Calculated properties

crystal	symmetry	method	result
monoclinic Pd4TiZr2As4	Pm, No. 6	DFT-r2SCAN	resistivity times mean free path along worst axis 177 ×10⁻¹⁶ Ω m²
orthorhombic Sn9Pd2Sr3	Immm, No. 71	DFT-r2SCAN	resistivity times mean free path along worst axis 23.1 ×10⁻¹⁶ Ω m²
orthorhombic Ga2ZnAuCu5	Cmc21, No. 36	DFT-r2SCAN	resistivity times mean free path along worst axis 14.2 ×10⁻¹⁶ Ω m²
monoclinic Ga4Pt2Sr3	C2/m, No. 12	DFT-r2SCAN	resistivity times mean free path along worst axis 23.9 ×10⁻¹⁶ Ω m²
hexagonal Ti5Sc	P-62m, No. 189	DFT-r2SCAN	resistivity times mean free path along worst axis 18.7 ×10⁻¹⁶ Ω m²
V3Mo2Mn	Cmmm	DFT-r2SCAN	resistivity times mean free path along worst axis 24.5 ×10⁻¹⁶ Ω m²
orthorhombic CoCs2Br4Cl2	Immm, No. 71	r2SCAN+U+rVV10	resistivity times mean free path along worst axis 670 ×10⁻¹⁶ Ω m²; spin polarisation of current 74 %
Hf2MoAu	P4/mmm	DFT-r2SCAN	resistivity times mean free path along worst axis 11.1 ×10⁻¹⁶ Ω m²
tetragonal Zn2Fe6C	P4/mmm, No. 123	DFT-r2SCAN	resistivity times mean free path along worst axis 20.8 ×10⁻¹⁶ Ω m²; spin polarisation of current 55 %
monoclinic Nb8C3N2	C2/m, No. 12	DFT-r2SCAN	resistivity times mean free path along worst axis 21.5 ×10⁻¹⁶ Ω m²
orthorhombic In2RuSc5	Pbam, No. 55	DFT-r2SCAN	resistivity times mean free path along worst axis 29.2 ×10⁻¹⁶ Ω m²
YAu5	P-62m	DFT-r2SCAN	resistivity times mean free path along worst axis 15.0 ×10⁻¹⁶ Ω m²
tetragonal Al4Zn3Ba2Si	P-4m2, No. 115	DFT-r2SCAN	resistivity times mean free path along worst axis 45.5 ×10⁻¹⁶ Ω m²
orthorhombic ZnBa3	Cmcm, No. 63	r2SCAN+rVV10	resistivity times mean free path along worst axis 74.1 ×10⁻¹⁶ Ω m²; spin polarisation of current 7 %
tetragonal BiSnPd2Sr	P4/nmm, No. 129	DFT-r2SCAN	resistivity times mean free path along worst axis 21.0 ×10⁻¹⁶ Ω m²
orthorhombic Au3CuBa4	Pmm2, No. 25	DFT-r2SCAN	resistivity times mean free path along worst axis 35.5 ×10⁻¹⁶ Ω m²